At the r²SCAN+rVV10 level, an O atom (bonded to 3 Mo of the surface) of reacted N2O (split into N2 (on Mo) and O (on Mo)) on adsorbate-free Mo(110) (surface coverage 0.89 nm⁻²) (remark: other products may be lower) shows a shortest bond length O-Mo (to the surface) of 2.01 Å, a longest bond length O-Mo (to the surface) of 2.06 Å and a height above the adsorbate-free surface's top heavy atom of 1.2 Å.